First-principles data

At the r2SCAN level, Mo₂W₅Ta₅ [No. 12] shows a Re ε_r at 633 nm wavelength of -1.9 and an imaginary part of the dielectric constant at a wavelength of 633 nm of 23.